Computed values

1. Ba4Nb2O9 [#176], O vacancy, Wyckoff site 12i, x = 0.11, y = 0.36, z = 0.61: r2SCAN with HSE06 band edges (remark: further charges may be stable) number of unpaired electrons (q = +2) 0.00, number of unpaired electrons (q = 0) 0.00, number of unpaired electrons (q = -1) 1
2. MgSnN2 [Pna21], Er on Mg's site, in equilibrium with the phases into which the crystal would decompose: r2SCAN with HSE06 band edges formation energy for E_F in the middle of the band gap 0.31 eV
3. defect chalcopyrite MnGa2S4: r2SCAN ΔE_f -0.92 eV per atom
4. rhombohedral LaGaO3 [R-3c], neutral La vacancy, La-rich: r2SCAN formation energy before geometry optimization 14.98 eV, net magnetic moment change Δμ 1 μ_B
5. monoclinic Ga2O3, N–Be complex (N(O)–Be(Ga)): HSE06 (remark: Be_Ga–N_O(+2) has rearranged away from the named sites; the host may rearrange around Be_Ga–N_O(+2); the host may rearrange around Be_Ga–N_O(+3)) (2+/3+) thermodynamic transition level above the valence band edge 1.37 eV, (2+/3+) thermodynamic transition level below the conduction band edge 2.81 eV
6. YTe2(100) [#129], terminated by a half-occupied layer of YTe2, with YTe2 beneath: r2SCAN+rVV10 direction-averaged surface stress (tensile positive) 0.8 N/m
7. Pb2Cu(OH)4Cl2 [P4mm], (102) surface, ending in 2 H over Cl, from the bulk band edges: HSE06 valence band maximum below the vacuum level 6.79 eV
8. ordered ZnSe0.75S0.25 [#215], neutral Se vacancy, selenium chemical potential at its upper limit: r2SCAN formation energy E_f 3.90 eV